DFT results

We ran HSE06 on the complex formed by Mg replacing Hf and Mg replacing Hf in ferroelectric orthorhombic HfO2 (remark: Mg_Hf–Mg_Hf(-4) may not be converged) and found that its pair binding energy (> 0 is attractive) for Mg_{Hf}[-2] + Mg_{Hf}[-2] -> (Mg_{Hf}–Mg_{Hf})[-4] is -0.67 eV.